| compound | symmetry | theory | result | expt. |
|---|---|---|---|---|
| Ti11Co4Ga9 | Cmmm | r2SCAN meta-GGA | calculated density 6.54 g/cm3; energy above the convex hull of competing phases 14 meV per atom; crystal binding energy relative to isolated atoms 4.50 eV per atom; DOS(EF) 0.45 per eV per atom | - |
| Nb2BS MAX phase | - | r2SCAN meta-GGA | calculated density 6.68 g/cm3; energy above the convex hull of competing phases -12 meV per atom; crystal binding energy relative to isolated atoms 6.52 eV per atom; DOS(EF) 0.32 per eV per atom | - |
| Ti11IrB24 | R-3m | r2SCAN meta-GGA | calculated density 5.28 g/cm3; energy above the convex hull of competing phases 66 meV per atom; crystal binding energy relative to isolated atoms 6.73 eV per atom; DOS(EF) 0.21 per eV per atom | - |
| Pd8AuBi2 | C2/m | r2SCAN+rVV10 | calculated density 13.18 g/cm3; energy above the convex hull of competing phases 38 meV per atom; crystal binding energy relative to isolated atoms 4.23 eV per atom; DOS(EF) 0.42 per eV per atom | - |
| CuCd2GaTe4 | I-42m | r2SCAN meta-GGA | calculated density 5.80 g/cm3; energy above the convex hull of competing phases 25 meV per atom; crystal binding energy relative to isolated atoms 2.68 eV per atom | - |
| Mo3Se4 | P63/m | r2SCAN+rVV10 | calculated density 7.02 g/cm3; energy above the convex hull of competing phases 179 meV per atom; crystal binding energy relative to isolated atoms 4.58 eV per atom; DOS(EF) 0.25 per eV per atom | Mo3Se4 (rhombohedral Chevrel phase, R-3): density = 6.81 g/cm³ |
| γ2-CoZn13 | - | r2SCAN meta-GGA | calculated density 7.81 g/cm3; energy above the convex hull of competing phases -11 meV per atom; crystal binding energy relative to isolated atoms 1.75 eV per atom; DOS(EF) 0.18 per eV per atom | - |
| Bi3O3S | R-3 | r2SCAN meta-GGA | calculated density 8.31 g/cm3; energy above the convex hull of competing phases 124 meV per atom; crystal binding energy relative to isolated atoms 3.54 eV per atom; DOS(EF) 0.25 per eV per atom | - |